r2SCAN+rVV10 run on C14H14ClNO6 [P-1] finished: ΔHf = -0.38 eV/atom
r²SCAN run on NSi2V4 [Pbam] finished: first-neighbor distance r(V–N) = 1.98 angstrom, first-neighbor distance r(V–Si) = 2.47 angstrom
r2SCAN+U+rVV10 run on Fe2(C2O4)(HPO4)2·2H2O [P-1] finished: compression modulus = 43 GPa
r2SCAN+U run on Ca2CoO6Rh [P-1] finished: V/N = 11.2 Å³/atom
r2SCAN+U run on Na2O3U [C2/m] finished: ΔHf = -2.67 eV/atom
r2SCAN+rVV10 run on BaS4TiTl2 [Pmn21] finished: 6s orbital population per Tl atom (occupied states) = 1.8, normalized first moment of the occupied Tl 6s projected density of states about the VBM = -4.18 eV, 6p orbital population per Tl atom (occupied states) = 1.1, 5p orbital population per Ba atom (occupied states) = 6.0, normalized first moment of the occupied Ba 5p projected density of states about the VBM = -12.55 eV, 3d orbital population per Ti atom (occupied states) = 2.6
r2SCAN+rVV10 run on C15H19AuClN3O [P21] finished: 2p orbital population per N atom (occupied states) = 3.1, normalized first moment of the occupied N 2p projected density of states about the VBM = -5.25 eV, 1s orbital population per H atom (occupied states) = 0.7, normalized first moment of the occupied H 1s projected density of states about the VBM = -5.19 eV, 5d orbital population per Au atom (occupied states) = 9.5, normalized first moment of the occupied Au 5d projected density of states about the VBM = -1.88 eV
r²SCAN run on GaIn4RhSc [P4/mmm] finished: ΔHf = -0.45 eV/atom
r2SCAN+U run on O19P2W5 [P21/c] finished: first-neighbor distance r(P–O) = 1.53 angstrom, first-neighbor distance r(W–O) = 1.82 angstrom
r2SCAN+U run on FO3V2 [Amm2] finished: ΔHf = -2.67 eV/atom
r2SCAN+rVV10 run on K3La2S6Th [C2/m] finished: 5f orbital population per Th atom (occupied states) = 0.5, centre of gravity of the occupied Th 5f states with respect to the Fermi energy = -3.85 eV, 3p orbital population per S atom (occupied states) = 4.8, centre of gravity of the occupied S 3p states with respect to the Fermi energy = -4.20 eV
r²SCAN run on SrAu2ZnAl [I-4m2] finished: 5d orbital population per Au atom (occupied states) = 9.7, centre of gravity of the occupied Au 5d states with respect to the Fermi energy = -5.14 eV, 3d orbital population per Zn atom (occupied states) = 10, centre of gravity of the occupied Zn 3d states with respect to the Fermi energy = -7.59 eV, 3p orbital population per Al atom (occupied states) = 2.7, centre of gravity of the occupied Al 3p states with respect to the Fermi energy = -3.18 eV
r2SCAN shifted to the HSE06 gap + SOC run on Tl2MgTe2 [Ibam] finished: refractive index in the long-wavelength limit = 3.23, high-frequency dielectric constant = 10.4, refractive index at a wavelength of 589 nm = 4.13, long-wavelength refractive-index anisotropy = 0.264, birefringence Δn at 589 nm = 0.384, energy at which direct absorption first reaches 1 per micrometre = 1.51 eV
r2SCAN+U run on BaCrO8P2 [P-3] finished: compression modulus = 60 GPa
r²SCAN run on HfCoSn [F-43m] finished: largest local spin moment inside an integration sphere = 1.02 μ_B
HSE06 run on AgBiMg [R3m] finished: calculated band gap in the presence of spin-orbit coupling = 0.00 eV